Simulation summary

Fe14CoCd [Cmmm] by PBEsol+DMFT -> highest long-lived on-site d-electron moment in the paramagnetic (PM) phase 2.109 Bohr magnetons, max. d-shell μ_inst 2.499 Bohr magnetons
cubic Ti3MnPt12 [Im-3m, cubic], in the MnCr3Pt12 lattice by PBEsol+DMFT -> highest long-lived on-site d-electron moment in the paramagnetic (PM) phase 4.120 Bohr magnetons, max. d-shell μ_inst 4.197 Bohr magnetons
tetragonal FeAu12In3 [P4/mmm, tetragonal] by PBEsol+DMFT -> highest long-lived on-site d-electron moment in the paramagnetic (PM) phase 2.784 Bohr magnetons, max. d-shell μ_inst 2.854 Bohr magnetons
cubic Co2GaGe [Fm-3m, cubic] by PBEsol+DMFT -> highest long-lived on-site d-electron moment in the paramagnetic (PM) phase 0.351 Bohr magnetons, max. d-shell μ_inst 1.375 Bohr magnetons, quasi-particle mass in units of the bare band mass 1.655
B20 MnSi [P213], -1% biaxial strain in the (110) plane by PBEsol+DMFT -> highest long-lived on-site d-electron moment in the paramagnetic (PM) phase 0.635 Bohr magnetons, max. d-shell μ_inst 1.943 Bohr magnetons, quasi-particle mass in units of the bare band mass 1.776
monoclinic Sn2CrTe6 [C2/m, monoclinic] by PBEsol+DMFT -> highest long-lived on-site d-electron moment in the paramagnetic (PM) phase 3.366 Bohr magnetons, max. d-shell μ_inst 3.588 Bohr magnetons
monoclinic Cr2Fe5Pd3 [P2/m, monoclinic], sheared by +3.38% between the [001] and [010] axes by PBEsol+DMFT (remark: doubtful: the cells may differ in a second way, such as a distortion that only some of them made, so their differences needn't come from the stated change) -> highest long-lived on-site d-electron moment in the paramagnetic (PM) phase 2.726 Bohr magnetons, max. d-shell μ_inst 3.229 Bohr magnetons
CoNiPt6 [I4/mmm] by PBEsol+DMFT -> highest long-lived on-site d-electron moment in the paramagnetic (PM) phase 1.725 Bohr magnetons, max. d-shell μ_inst 1.988 Bohr magnetons, quasi-particle mass in units of the bare band mass 2.354
tetragonal Nb2Co [I4/mcm, tetragonal] by PBEsol+DMFT -> highest long-lived on-site d-electron moment in the paramagnetic (PM) phase 0.098 Bohr magnetons, max. d-shell μ_inst 1.746 Bohr magnetons, quasi-particle mass in units of the bare band mass 1.169
orthorhombic FeAg3F7 [Cmmm, orthorhombic], sheared by +5.4% between the [100] and [001] axes by PBEsol+DMFT -> highest long-lived on-site d-electron moment in the paramagnetic (PM) phase 4.818 Bohr magnetons, max. d-shell μ_inst 4.835 Bohr magnetons
layered perovskite distrontium ruthenate, under an applied pressure of 15 GPa by PBEsol+DMFT -> highest long-lived on-site d-electron moment in the paramagnetic (PM) phase 0.630 Bohr magnetons, max. d-shell μ_inst 1.659 Bohr magnetons, quasi-particle mass in units of the bare band mass 1.668
MoMnFeZn [F-43m], -4.5% biaxial strain in the (001) plane, other dimensions held by PBEsol+DMFT -> highest long-lived on-site d-electron moment in the paramagnetic (PM) phase 0.668 Bohr magnetons, max. d-shell μ_inst 1.997 Bohr magnetons, quasi-particle mass in units of the bare band mass 1.560
FePtZnCu [I-4m2] by PBEsol+DMFT -> highest long-lived on-site d-electron moment in the paramagnetic (PM) phase 2.401 Bohr magnetons, max. d-shell μ_inst 2.621 Bohr magnetons
VW3Se8 [Pmm2], -1.5% biaxial strain in the (010) plane, other dimensions held by PBEsol+DMFT -> highest long-lived on-site d-electron moment in the paramagnetic (PM) phase 0.368 Bohr magnetons, max. d-shell μ_inst 1.841 Bohr magnetons, quasi-particle mass in units of the bare band mass 1.249
tetragonal Ti2WCN2 [I4mm, tetragonal], under an applied pressure of 8 GPa by PBEsol+DMFT -> highest long-lived on-site d-electron moment in the paramagnetic (PM) phase 0.063 Bohr magnetons, max. d-shell μ_inst 1.489 Bohr magnetons, quasi-particle mass in units of the bare band mass 1.057
Co5Al [P-62m], -1% biaxial strain in the (0001) plane by PBEsol+DMFT -> highest long-lived on-site d-electron moment in the paramagnetic (PM) phase 0.584 Bohr magnetons, max. d-shell μ_inst 1.527 Bohr magnetons, quasi-particle mass in units of the bare band mass 1.914
monoclinic RbMnSe2 [C2/c, monoclinic] by PBEsol+DMFT -> highest long-lived on-site d-electron moment in the paramagnetic (PM) phase 3.815 Bohr magnetons, max. d-shell μ_inst 3.994 Bohr magnetons
cubic Fe13Ge3 [Pm-3m, cubic], -1.5% strain applied along the [111] axis by PBEsol+DMFT -> highest long-lived on-site d-electron moment in the paramagnetic (PM) phase 2.299 Bohr magnetons, max. d-shell μ_inst 2.565 Bohr magnetons
orthorhombic Fe3Ni [Immm, orthorhombic], under an applied pressure of 2 GPa by PBEsol+DMFT -> highest long-lived on-site d-electron moment in the paramagnetic (PM) phase 1.918 Bohr magnetons, max. d-shell μ_inst 2.413 Bohr magnetons
ReRh5Ni2 [I4/mmm] by PBEsol+DMFT -> highest long-lived on-site d-electron moment in the paramagnetic (PM) phase 0.262 Bohr magnetons, max. d-shell μ_inst 1.299 Bohr magnetons, quasi-particle mass in units of the bare band mass 1.542
zinc-blende manganese mononitride [F-43m, cubic] by PBEsol+DMFT -> highest long-lived on-site d-electron moment in the paramagnetic (PM) phase 1.154 Bohr magnetons, max. d-shell μ_inst 2.248 Bohr magnetons, quasi-particle mass in units of the bare band mass 2.539
NiAs-type vanadium monosulfide by PBEsol+DMFT -> highest long-lived on-site d-electron moment in the paramagnetic (PM) phase 0.499 Bohr magnetons, max. d-shell μ_inst 1.972 Bohr magnetons, quasi-particle mass in units of the bare band mass 1.531
tetragonal CaRu2BPb2 [P4/mmm, tetragonal] by PBEsol+DMFT -> highest long-lived on-site d-electron moment in the paramagnetic (PM) phase 0.074 Bohr magnetons, max. d-shell μ_inst 1.445 Bohr magnetons, quasi-particle mass in units of the bare band mass 1.087
orthorhombic MgV2O4 [Cmcm, orthorhombic] by PBEsol+DMFT (remark: not the ground state) -> highest long-lived on-site d-electron moment in the paramagnetic (PM) phase 1.588 Bohr magnetons, max. d-shell μ_inst 2.033 Bohr magnetons, quasi-particle mass in units of the bare band mass 4.338